First-principles data

r2SCAN meta-GGA predicts that La6LuSe8 (space group Fm-3m) has a Poisson's ratio (Hill average) of 0.268, a longitudinal speed of sound in a polycrystal of 4.229 km/s, a transverse speed of sound in a polycrystal of 2.381 km/s and an elastic Debye temperature of 254.5 K. HSE06 hybrid DFT gives FeRh4AuGa2 (space group P4/mmm) (-3% biaxial strain in the (001) plane) a density of states within about 0.2 eV of the Fermi level of 0.400 states/eV per atom, a spin polarisation near the Fermi level of -9.92 % and a largest spin moment on one atom of 3.613 μB.